formula  space group  case  measured  theory  remark  result
TiCoSi  Pnma  (001) surface, 6.9 Å film  -  DFT-PBE  -  E_vac − EF 3.83 eV
NiAs-type MoN  -  (10-10) slab, 10.0 Å thick  -  DFT (LDA)  -  average distance from each atom to its closest neighbor 2.102 Å; slab thickness d between the centres of the outermost atoms 8.761 Å; min. internuclear distance 2.082 Å
Ga3Al2As5  P1  neutral As vacancy (site 3 of 5), 30-atom cell  Al0.40Ga0.60As (alloy, F-43m): band gap = 1.92 eV (film, 296 K, band-edge photoluminescence peak energy, composition by AES)  DFT-HSE06  doubtful: the cells may differ in a second way, such as a distortion that only some of them made, so their differences needn't come from the stated change  calculated widest gap in the density of states around EF 0.542 eV
monoclinic TiWGa6  C2/m  (010) slab, 7.6 Å thick  -  DFT-r2SCAN  -  DOS near EF (about ±0.2 eV) 0.566 states/eV per atom